At the RPBE level, B diffusion along the coincidence interface of Cu(111) with Ta-terminated WC-type TaN(0001) (domain-matched at 4:3 surface unit cells, 30° twist, TaN carrying strains of -0.6% and -0.6%) (remark: the same calculation in r2SCAN missed its lab check; an idealized interface; may depend on the cell's width) shows a migration barrier of the interstitial B (along [-101]) of 0.29 eV and a migration barrier of the interstitial B (along [1-21]) of 0.29 eV.
At the r²SCAN level, B grain-boundary diffusion in the (11-22)[1-100] symmetric tilt GB of HCP Ru (remark: this method missed its lab check) shows a migration barrier of the interstitial B (along [1-100]) of 2.91 eV and a migration barrier of the interstitial B (along [11-2-3]) of 2.22 eV.
According to RPBE+D4, intragranular diffusion of B in bulk Rh (remark: the same calculation in r2SCAN missed its lab check) has a migration barrier of the interstitial B of 2.39 eV.
According to RPBE, intragranular diffusion of B in bulk W (remark: the same calculation in r2SCAN missed its lab check) has a migration barrier of the interstitial B of 1.57 eV.